Compound & System & Method & Remark & Result \\
\hline
Al$_{3}$O$_{3}$N with an amorphous structure & reaction Al-O + HCl → Al-Cl + H-O of one molecule with one Al-O bond, a single 1.7 Å bond, picked for its low product energy, between the attacked Al (bound to 4 O) and the leaving O (bound to 2 Al, bond angle 166°) & PBE0-D3(BJ) on r2SCAN+rVV10 geometries & a learned potential made the glass; the molecule falls apart with no barrier; the attacked bond doesn't fully break & computed cell bandgap at the Γ point after the reaction 5.59 eV \\
InGaZnO$_{4}$ with an amorphous structure & reaction Zn-O + CH3OH → Zn-OCH3 + H-O of one molecule with one Zn-O bond, for one 2.05 Å bond chosen for a low-energy transition state, attacked Zn bonded to 4 O, leaving O bonded to 2 Ga and 2 Zn at 99°, 113° and 126° to that bond & r2SCAN+rVV10 & a learned potential made the glass; the molecule falls apart with no barrier & computed cell bandgap at the Γ point after the reaction 1.50 eV \\
amorphous GeSe2 & reaction Se-Se + CH3OH → Se-OCH3 + H-Se of one molecule with one Se-Se bond, at one 2.36 Å bond picked for a low transition state, with the attacked Se bonded to 1 Ge and 1 Se, and the leaving Se to 1 Se and 1 Ge at an angle of 101° to the bond & PBE0-D3(BJ) on r2SCAN+rVV10 geometries & a learned potential made the glass & computed HOMO–LUMO gap at Γ of the initial molecule-free cell 2.36 eV; computed E$_{g}$(Γ) of the cell in the reactant complex 2.35 eV; computed cell bandgap at the Γ point after the reaction 2.38 eV \\
amorphous GeSe & reaction Ge-Se + NH3 → Ge-NH2 + H-Se of one molecule with one Ge-Se bond, at one 2.4 Å bond picked as typical, with the attacked Ge bonded to 2 Se and 2 Ge, and the leaving Se to 2 Ge at an angle of 96° to the bond & PBE0-D3(BJ) on r2SCAN+rVV10 geometries & a learned potential made the glass & computed HOMO–LUMO gap at Γ of the initial molecule-free cell 1.97 eV; computed E$_{g}$(Γ) of the cell in the reactant complex 1.91 eV \\